Simulation summary

compound  system  method  remark  result
glassy Al₂SiO₅  reaction Al-O + H2 → Al-H + H-O of one molecule with one Al-O bond, one typical site: 1.87 Å bond, attacked Al with 5 O neighbors, leaving O with 4 Al neighbors, angles to the bond 84°, 123° and 138°  r²SCAN+rVV10  a learned potential made the glass  calculated zone-centre energy gap of the cell prior to the molecule's arrival 4.51 eV; calculated Γ-point band gap of the supercell in the pre-reaction complex 4.61 eV; calculated HOMO–LUMO gap of the transition-state cell at Γ 3.98 eV; calculated E_g(Γ) of the product cell 4.66 eV
glassy GeSe₂  reaction Se-Se + H2 → Se-H + H-Se of one molecule with one Se-Se bond, at one 2.31 Å bond picked for a low transition state and for a low product, with the attacked Se bonded to 1 Se and 1 Ge, and the leaving Se to 1 Se and 1 Ge at an angle of 100° to the bond  PBE0-D3(BJ) on r²SCAN+rVV10 geometries  a learned potential made the glass  calculated zone-centre energy gap of the cell prior to the molecule's arrival 2.25 eV; calculated Γ-point band gap of the supercell in the pre-reaction complex 2.24 eV; calculated E_g(Γ) of the product cell 2.27 eV
amorphous InGaZnO4  reaction In-O + HBr → In-Br + H-O of one molecule with one In-O bond, at one 2.09 Å bond picked for a low transition state, with the attacked In bonded to 5 O, and the leaving O to 1 Zn and 2 In at angles of 93° and 132° to the bond  r²SCAN+rVV10  a learned potential made the glass  calculated zone-centre energy gap of the cell prior to the molecule's arrival 1.49 eV
glassy GeSe  reaction Ge-Se + HCl → Ge-Cl + H-Se of one molecule with one Ge-Se bond, attack on Ge bonded to 4 Se, cleaving one typical 2.4 Å bond to Se that bridges 2 Ge at 98°  PBE0-D3(BJ) on r²SCAN+rVV10 geometries  a learned potential made the glass; the highest of 2 saddles; a higher saddle may lie on the way  calculated HOMO–LUMO gap of the transition-state cell at Γ 1.73 eV
glassy In₂O₃  reaction In-O + CH3OH → In-OCH3 + H-O of one molecule with one In-O bond, one typical site: 2.19 Å bond, attacked In with 6 O neighbors, leaving O with 4 In neighbors, angles to the bond 97°, 98° and 99°  PBE0-D3(BJ) on r²SCAN+rVV10 geometries  a learned potential made the glass  calculated zone-centre energy gap of the cell prior to the molecule's arrival 2.79 eV
glassy SrTiO₃  reaction Ti-O + H2 → Ti-H + H-O of one molecule with one Ti-O bond, at one 1.84 Å bond picked for a low product, with the attacked Ti bonded to 5 O, and the leaving O to 1 Ti and 4 Sr at angles of 89°, 95°, 105° and 159° to the bond  PBE0-D3(BJ) on r²SCAN+rVV10 geometries  a learned potential made the glass; reducing the cations instead may be far more favourable; the attacked bond doesn't fully break  calculated HOMO–LUMO gap of the transition-state cell at Γ 5.55 eV; calculated E_g(Γ) of the product cell 5.33 eV
B- and P-doped silica glass with B:P:Si = 3:2:14 (simulated as Si₂₈B₆P₄O₇₅)  reaction P-O + HCl → P-Cl + H-O of one molecule with one P-O bond, at a single typical bond 1.57 Å long, where the attacked phosphorus has 4 P–O bonds and the leaving oxygen has 1 O–P and 1 O–Si bonds 123° apart  r²SCAN+rVV10  the glass is a bond-switching model  calculated zone-centre energy gap of the cell prior to the molecule's arrival 5.78 eV; calculated Γ-point band gap of the supercell in the pre-reaction complex 5.43 eV; calculated HOMO–LUMO gap of the transition-state cell at Γ 4.38 eV; calculated E_g(Γ) of the product cell 5.75 eV
glassy Hf₂Si₂O₅N₂  reaction Hf-O + HBr → Hf-Br + H-O of one molecule with one Hf-O bond, bond length 2.24 Å, site chosen for a low product, attacked atom Hf (6 O), leaving atom O (1 Si, 2 Hf, at 98° and 142° to the bond)  PBE0-D3(BJ) on r²SCAN+rVV10 geometries  a learned potential made the glass; the molecule splits at another bond first  calculated E_g(Γ) of the product cell 5.10 eV
amorphous TiO2  reaction Ti-O + CH3OH → Ti-OCH3 + H-O of one molecule with one Ti-O bond, at one 2.08 Å bond picked for a low transition state, with the attacked Ti bonded to 5 O, and the leaving O to 2 Ti at an angle of 143° to the bond  PBE0-D3(BJ) on r²SCAN+rVV10 geometries  a learned potential made the glass; the attacked bond doesn't fully break  calculated HOMO–LUMO gap of the transition-state cell at Γ 4.89 eV; calculated E_g(Γ) of the product cell 4.44 eV
glassy TeO₂  reaction Te-O + H2O → Te-OH + H-O of one molecule with one Te-O bond, local geometry of one site selected for a low transition state: Te–O 2.13 Å, Te–O–Te 112°, 4 O nearest neighbours at the attacked Te, 2 Te at the leaving O  PBE0-D3(BJ) on r²SCAN+rVV10 geometries  a learned potential made the glass  calculated zone-centre energy gap of the cell prior to the molecule's arrival 4.68 eV; calculated Γ-point band gap of the supercell in the pre-reaction complex 4.59 eV; calculated E_g(Γ) of the product cell 4.47 eV
glassy Y₂O₃  reaction Y-O + HCl → Y-Cl + H-O of one molecule with one Y-O bond, attack on the Y of an YO6 unit at one 2.32 Å bond chosen for a low saddle point, leaving O shared by 3 Y at 96° and 131° to that bond  r²SCAN+rVV10  a learned potential made the glass; the molecule falls apart with no barrier  calculated E_g(Γ) of the product cell 4.27 eV
glassy HfAl₂O₅  reaction Hf-O + NH3 → Hf-NH2 + H-O of one molecule with one Hf-O bond, for one 2.12 Å Hf–O linkage taken as typical, its attacked Hf having 6 bonds to O and its outgoing O having 2 to Al and 1 to Hf, at 117° and 132° to the linkage  PBE0-D3(BJ) on r²SCAN+rVV10 geometries  a learned potential made the glass; the attacked bond doesn't fully break  calculated HOMO–LUMO gap of the transition-state cell at Γ 6.35 eV; calculated E_g(Γ) of the product cell 6.51 eV